formula; symmetry; system; functional; net magnetization [μB/atom]
MgTaCo2; Fm-3m; -; HSEsol; 0.3
LaFe4Al8; I4/mmm; (001) biaxial strain, ε_∥ = -2.25%, ε_⊥ = 0; DFT-PBEsol; 0.4